Calculated properties

GGA-PBEsol run on NaPtPO4 [I4/mcm] (remark: doubtful) finished: conduction-band effective mass = 2.05 m0
r²SCAN run on Ca₃SrTe₂S₂ [Cmmm], +1.5% equibiaxial strain in (001) (remark: without LO-TO splitting) finished: ω_max(Γ) = 258 1/cm
HLE17 run on Cu₂Ba₂STeSe [Cm] finished: conduction-band effective mass = 0.57 m0
r²SCAN run on yttrium scandium aluminum nitride (YScAl₂N₄) [P2/m] finished: conduction-band effective mass = 0.37 m0
HSE06+BSE run on Fr2AsOCl3F2 [Cm] finished: binding energy Eb of the lowest-energy direct exciton = 2.387 eV, lowest bright exciton energy = 2.683 eV
GGA-PBEsol run on Sn₂Li₄Se₃STe₂ [P1] finished: lowest Γ-point phonon frequency excluding acoustic modes (imaginary reported as negative) = 31.35 1/cm, one-third of the trace of the high-frequency dielectric tensor = 6.435, static refractive index n(0) averaged over directions = 2.537
r²SCAN run on Cd₃PFI₂ [Pm] finished: conduction-band effective mass = 0.21 m0
HSE06 run on iridium palladium oxide (IrPdO₄) [Cmmm], +1.5% equibiaxial strain in (001) finished: net magnetic moment μ = 0.23 μB/atom
r²SCAN+rVV10 run on Sn2PtS3Se3 [Cm] finished: formation energy from the elements = -0.51 eV/atom
PET-MAD-S 1.6 (machine-learned potential) run on TiHfCSi [Pmn2₁] (remark: doubtful: it relaxed to a cell whose proportions differ from the given one's by over 8%; without LO-TO splitting) finished: ω_max(Γ) = 615 1/cm
LDA run on PbCd₂S₂Te [I4̄m2] finished: conduction-band effective mass = 0.30 m0
HLE17 run on BaSr2O3 [Immm] (remark: doubtful) finished: hole effective mass (harmonic mean over directions) = 1.159 m0